{"formula": "Zr4FeNi", "sg": "I422", "xc": "EAM (force field)", "remark": "doubtful: it relaxed to a cell whose proportions differ from the given one's by over 8%", "highest zone-center phonon frequency of the computed cell [cm-1]": 264.6}